{"formula": "LaNbO8ScTa", "sg": "I-4, tetragonal", "xc": "GGA-PBEsol", "remark": "doubtful: the cell and its end members may not have kept one structure", "energy of mixing from LaScTa2O8 and LaScNb2O8 in the I-4 structure [meV/atom]": -1.092}